First-principles data

r2SCAN+rVV10 gives YAcSe3 (Cmcm, orthorhombic) a binding energy of a hydrogen-like donor of 32.2 meV, an orbital radius of a hydrogen-like donor of 13.3 Å and a static permittivity that screens a point charge of 16.9.

DFT-r2SCAN gives LaY2N3 (P4/nmm) a net moment of 0.00 μB/atom.

DFT-r2SCAN gives WFeAl4 (P4/mmm, tetragonal) a largest atomic moment of 1.24 μB, a magnetisation of 0.00 T, a size of the spin polarisation at Fermi level of 0.00 % and a lead of parallel spins over the best other order of -112.2 meV per magnetic atom.

r2SCAN+rVV10 gives CsHf2Ge2S2 (I4/mmm, tetragonal) a density of 7.87 g/cm³, a cohesive energy of 5.13 eV/atom and a states at Fermi level of 0.346 per eV per atom.

r2SCAN+rVV10 gives the (0001) surface of TaSe2 (P-6m2) (another cut) a surface energy of 0.19 J/m2.

DFT-r2SCAN gives SnGe2 (Imm2) an energy of formation of 0.04 eV/atom.

r2SCAN+U gives NiTi13Sn2O32 (Immm, orthorhombic) a shear modulus of 111 GPa and a Young's modulus of 285 GPa.

DFT-r2SCAN predicts that TlScO2 (10-17) (R-3m, rhombohedral) has a surface energy of 0.25 J/m2.

DFT-r2SCAN gives ThTaN3 (121) (Pnma, orthorhombic) a surface energy of 1.54 J/m2.

DFT-r2SCAN gives Y2Ru (Pnnm, orthorhombic) an energy of formation of -0.22 eV/atom.

DFT-r2SCAN gives Sr3VO4(AsO4) (R3, rhombohedral) (remark: without LO-TO splitting) a top optical phonon of 899 cm-1.

r2SCAN+rVV10 predicts that RbPO3 (Cmcm) has a net moment of 0.00 μB/atom.

DFT-r2SCAN gives SrLa2Se4 (I-42d, tetragonal) a density of 5.87 g/cm³, an energy above competing phases of -6 meV/atom and a cohesive energy of 5.19 eV/atom.

DFT-r2SCAN predicts that CeThO4 (I4_1/amd, tetragonal) has an energy of formation of -3.95 eV/atom.

DFT-r2SCAN predicts that TaSiSb (P4/nmm, tetragonal) has an energy of formation of -0.31 eV/atom.

HSE06+D3 predicts that MgGa2SeS3 (Pnma, orthorhombic) has a calculated least direct gap of 3.00 eV, a calculated band gap with spin-orbit coupling of 2.92 eV, a density of 3.72 g/cm³ and an energy above competing phases of 77 meV/atom.

DFT-r2SCAN predicts that MgNb2Se4 (Pbcn, orthorhombic) has a density of 6.00 g/cm³, an energy above competing phases of 39 meV/atom and a cohesive energy of 4.65 eV/atom.

r2SCAN+rVV10 gives PbSnTe2 (P2_1/m, monoclinic) an energy of formation of -0.35 eV/atom.

DFT-r2SCAN predicts that ScCuSb (P-6m2, hexagonal) has a shear modulus of 39 GPa and a Young's modulus of 102 GPa.

DFT-r2SCAN gives the (100) surface of MoC (P213) a work function of 3.46 eV. Experimentally, MoC (phase not stated) has a work function of 3.8 eV.

r2SCAN+rVV10 gives Rh4Ti3Te4 (I-42m, tetragonal) a calculated band gap of 0.79 eV.

r2SCAN+U+rVV10 predicts that strontium titanate (SrTiO3) (P6_3/mmc, hexagonal) has a density of 4.97 g/cm³ and an energy above competing phases of 52 meV/atom. When SrTiO3 (Pm-3m) is measured, the density is 5.13 g/cm³ (synthetic).

DFT-r2SCAN predicts that CuZnTi4N3 (P3m1, trigonal) has a density of 5.89 g/cm³, a cohesive energy of 5.61 eV/atom and a states at Fermi level of 0.296 per eV per atom.

DFT-r2SCAN gives YUO4 (Fddd, orthorhombic) a shear modulus of 86 GPa and a Young's modulus of 221 GPa.